First-principles data

Au2NiCo3Mn2N [Fmm2, #42] | DFT (r2SCAN) | net magnetic moment μ: 1.3 μB/atom
ZrHfAs2S2(1 0 0) slab [Imm2, #44], 7.1 Å film | DFT (r2SCAN) | mean density of states in a window of roughly ±0.2 eV centred on EF: 0.238 states/eV per atom
Cd2Hg3SeTe4 [C2] | SCAN (remark: doubtful: it includes the strain energy of another functional's geometry) | heat of formation: -0.3 eV per atom
La2MgGeO6 [R-3, #148], Ag_{Mg}, 1 in 4 | SevenNet-0 (machine-learned potential) | ΔE_sub: 6.2 eV
HfCoAl2 intermetallic [P4/mmm, #123], neutral Co_{i}, 32-atom cell, from the pure elements | hybrid DFT (HSE06) (remark: doubtful: it includes the strain energy of another functional's geometry) | formation enthalpy: 2.8 eV
lanthanum hafnium arsenide (La4HfAs5) [I4, #79] | PET-OMat-S (machine-learned potential) | heat of formation: -1.4 eV per atom
Ga2InP2Sb [Cm, #8] | PET-OMAD-S (machine-learned potential) | bulk modulus B: 62 GPa
strontium bismuth oxide (Sr3BiO6) [R-3, #148] | MACE-MPA-0 (machine-learned potential) | C44: 30.09 GPa | ν_VRH: 0.283
InSbO3, Ge_{In} in a sheet, 1 in 6 | DFT-PBEsol | total magnetic moment per cell: 1 μB | maximum atom-resolved spin moment: 0.268 μB
L12 Pt3Cr [Pm-3m, #221], Pd_{Pt}, 1 in 24 | hybrid DFT (HSE06) | mean density of states in a window of roughly ±0.4 eV centred on EF: 0.702 states/eV per atom | spin polarization around the Fermi energy: 20.80 % | total magnetic moment per cell: 28.44 μB | maximum atom-resolved spin moment: 3.419 μB
hafnium ruthenium iron carbide (HfRu2FeC) [P4/mmm, #123], neutral v_{Ru}, 30-atom cell, from the pure elements | vdW-DF-cx (remark: doubtful: it includes the strain energy of another functional's geometry) | formation enthalpy: 1.6 eV
CrPt intermetallic [P4/mmm, #123], (1 0 1) facet, 6.5 Å film | DFT-PBEsol (remark: not the ground state; doubtful) | work function φ: 5.1 eV
aluminum phosphide (AlP) [P4_2/mnm, #136], (0 0 1) facet, 11.7 Å film | rSCAN (remark: doubtful: it includes the strain energy of another functional's geometry) | surface energy: 0.9 J/m2
Ni10Mg2As3P [C2, #5] | DFT (r2SCAN) | average distance between P and its 7 nearest neighbours: 2.247 Å | average distance between As and its 7 nearest neighbours: 2.340 Å
cesium magnesium thallium chloride (CsMgTlCl6) [P312, #149], Se_{Cl}, 1 in 18 | hybrid DFT (HSE06) | ΔE_sub: 2.3 eV
yttrium scandium antimonide (YSc2Sb3), (100) film, about 8 Å thick ({110} on the underlying cubic axes), with Lu for the outermost Y | DFT (r2SCAN) | mean density of states in a window of roughly ±0.2 eV centred on EF: 0.199 states/eV per atom